First-principles data

Compound  Space group  Functional  Volume [Å³/atom]
MgCd2F6  P-31m  rev-vdW-DF2  13.7